When a neutral Ba vacancy defect (next to 2 Cu and 10 Ge) in barium copper germanide (Ba$_2$CuGe$_3$) (Fmmm) (24-atom supercell, elemental reference states) is calculated with PBEsol, the ΔE$_f$ is 3.4 eV. When a neutral Sn vacancy defect in Sn$_2$PbSSe$_2$ (I4/mmm) (30-atom supercell, elemental reference states) is calculated with SCAN+rVV10 (remark: doubtful: it includes the strain energy of another functional's geometry), the ΔE$_f$ is 0.6 eV. We ran HSE06 on the neutral Li interstitial in LaBaNO (R3m) (28-atom supercell, elemental reference states) (remark: doubtful: it includes the strain energy of another functional's geometry) and found that its ΔE$_f$ is 1.2 eV. We ran r2SCAN+D3(BJ) on a neutral O interstitial in RbLiTe (P4/nmm) (48-atom cell, from the pure elements) and found that its ΔE$_f$ is -1.2 eV.